Computed values

[DFT-r2SCAN] tetragonal intermetallic NbRh2Au in P4/mmm: average Bader volume per Nb atom = 12.4 Å³, average Bader volume per Rh atom = 15.7 Å³, average Bader volume per Au atom = 17.5 Å³